Calculated properties

- GaIn2Sc3N6 [Pm, No. 6]: HSE06 theoretical widest DOS gap near the Fermi level E_F 2.001 eV, theoretical occupied-unoccupied gap 2.001 eV